zirconium disilicide (ZrSi2) (Cmcm), 0.2 at.% excess Si by r2SCAN + dilute-defect thermodynamics (remark: this method missed its lab check on diffusion in compounds; a lower path may exist) => Q_eff (E_f + Em) for diffusion via Zr vacancies, ∥ a, 300 °C 5.01 eV, Ea = E_f + Em for diffusion along [100] mediated by Si antisite-vacancy pairs at 300 °C, effective value 2.90 eV, Ea = E_f + Em for diffusion along [100] mediated by Zr antisite-vacancy pairs at 300 °C, effective value 8.85 eV, Q2V,eff (∥ a, 300 °C), E_f,2V + Em,2V 4.18 eV, Q_eff (E_f + Em) for diffusion via Zr interstitials, ∥ a, 300 °C 8.03 eV